Computed values

Formula	Space group	Method	Result
La₃IrIn₅	P6̄2m, hexagonal	DFT-r2SCAN	plasma frequency 2.48 eV; rms Fermi velocity 3.76 ×10⁵ m/s; resistivity times mean free path 31.9 ×10⁻¹⁶ Ω m²; lowest plasma frequency 1.86 eV; highest plasma frequency 2.73 eV; resistivity times mean free path along best axis 26.2 ×10⁻¹⁶ Ω m²
La2Rh4GaSn3	P-4m2	DFT-r2SCAN	plasma frequency 3.63 eV; rms Fermi velocity 3.93 ×10⁵ m/s; resistivity times mean free path 15.8 ×10⁻¹⁶ Ω m²; lowest plasma frequency 2.20 eV; highest plasma frequency 4.16 eV; resistivity times mean free path along best axis 12.0 ×10⁻¹⁶ Ω m²
Ba₆Bi₂IBr₃	C2/m, monoclinic	r2SCAN+rVV10	plasma frequency 2.53 eV; rms Fermi velocity 5.06 ×10⁵ m/s; resistivity times mean free path 40.9 ×10⁻¹⁶ Ω m²; lowest plasma frequency 2.18 eV; highest plasma frequency 2.84 eV; resistivity times mean free path along best axis 33.7 ×10⁻¹⁶ Ω m²
Sr₂PdPtBi₄	Amm2, orthorhombic	r2SCAN+rVV10	plasma frequency 3.86 eV; rms Fermi velocity 7.16 ×10⁵ m/s; resistivity times mean free path 24.5 ×10⁻¹⁶ Ω m²; lowest plasma frequency 2.35 eV; highest plasma frequency 4.83 eV; resistivity times mean free path along best axis 16.5 ×10⁻¹⁶ Ω m²
MgPt₇	Fm3̄m, cubic	DFT-r2SCAN	plasma frequency 6.84 eV; rms Fermi velocity 4.74 ×10⁵ m/s; resistivity times mean free path 5.63 ×10⁻¹⁶ Ω m²
La₅Ni₂Te	I4/mcm, tetragonal	DFT-r2SCAN	plasma frequency 2.10 eV; rms Fermi velocity 2.35 ×10⁵ m/s; resistivity times mean free path 28.5 ×10⁻¹⁶ Ω m²; lowest plasma frequency 2.03 eV; highest plasma frequency 2.14 eV; resistivity times mean free path along best axis 27.6 ×10⁻¹⁶ Ω m²
SrNi2Zn	R-3m	DFT-r2SCAN	plasma frequency 4.70 eV; rms Fermi velocity 5.69 ×10⁵ m/s; resistivity times mean free path 13.2 ×10⁻¹⁶ Ω m²; lowest plasma frequency 2.79 eV; highest plasma frequency 5.40 eV; resistivity times mean free path along best axis 10.3 ×10⁻¹⁶ Ω m²
Mg₃Ir₂Si₃	Pnma, orthorhombic	DFT-r2SCAN	plasma frequency 2.45 eV; rms Fermi velocity 3.76 ×10⁵ m/s; resistivity times mean free path 33.8 ×10⁻¹⁶ Ω m²; lowest plasma frequency 1.67 eV; highest plasma frequency 2.93 eV; resistivity times mean free path along best axis 26.3 ×10⁻¹⁶ Ω m²
ordered Hf₀.₅Ti₀.₅C	R3̄m, rhombohedral	DFT-r2SCAN	plasma frequency 3.79 eV; rms Fermi velocity 7.12 ×10⁵ m/s; resistivity times mean free path 25.1 ×10⁻¹⁶ Ω m²; lowest plasma frequency 3.74 eV; highest plasma frequency 3.89 eV; resistivity times mean free path along best axis 23.4 ×10⁻¹⁶ Ω m²
SrHg2In2	I4/mmm	DFT-r2SCAN	plasma frequency 5.77 eV; rms Fermi velocity 9.70 ×10⁵ m/s; resistivity times mean free path 14.7 ×10⁻¹⁶ Ω m²; lowest plasma frequency 5.05 eV; highest plasma frequency 6.10 eV; resistivity times mean free path along best axis 13.3 ×10⁻¹⁶ Ω m²
MnFe6Ge	P-6m2	DFT-r2SCAN	plasma frequency 3.34 eV; rms Fermi velocity 3.21 ×10⁵ m/s; resistivity times mean free path 15.9 ×10⁻¹⁶ Ω m²; lowest plasma frequency 2.82 eV; highest plasma frequency 4.19 eV; resistivity times mean free path along best axis 11.2 ×10⁻¹⁶ Ω m²
LaTi₂Rh₂	I4/mmm, tetragonal	DFT-r2SCAN	plasma frequency 3.31 eV; rms Fermi velocity 3.09 ×10⁵ m/s; resistivity times mean free path 14.8 ×10⁻¹⁶ Ω m²; lowest plasma frequency 2.55 eV; highest plasma frequency 3.63 eV; resistivity times mean free path along best axis 12.7 ×10⁻¹⁶ Ω m²
MnPd7Sb2Te2	I4/mmm	DFT-r2SCAN	plasma frequency 4.37 eV; rms Fermi velocity 6.21 ×10⁵ m/s; resistivity times mean free path 17.3 ×10⁻¹⁶ Ω m²; lowest plasma frequency 2.70 eV; highest plasma frequency 5.00 eV; resistivity times mean free path along best axis 13.5 ×10⁻¹⁶ Ω m²
iridium monoboride (IrB)	P6₃/mmc, hexagonal	DFT-r2SCAN	plasma frequency 4.84 eV; rms Fermi velocity 8.22 ×10⁵ m/s; resistivity times mean free path 19.5 ×10⁻¹⁶ Ω m²; lowest plasma frequency 4.62 eV; highest plasma frequency 5.26 eV; resistivity times mean free path along best axis 13.0 ×10⁻¹⁶ Ω m²
MgPt₅Sb	P4/mmm, tetragonal	DFT-r2SCAN	plasma frequency 4.43 eV; rms Fermi velocity 5.42 ×10⁵ m/s; resistivity times mean free path 16.0 ×10⁻¹⁶ Ω m²; lowest plasma frequency 4.43 eV; highest plasma frequency 4.44 eV; resistivity times mean free path along best axis 15.2 ×10⁻¹⁶ Ω m²
MgAgAu₂Zn₂	P3̄m1, trigonal	DFT-r2SCAN	plasma frequency 7.91 eV; rms Fermi velocity 12.8 ×10⁵ m/s; resistivity times mean free path 10.4 ×10⁻¹⁶ Ω m²; lowest plasma frequency 7.24 eV; highest plasma frequency 8.23 eV; resistivity times mean free path along best axis 9.71 ×10⁻¹⁶ Ω m²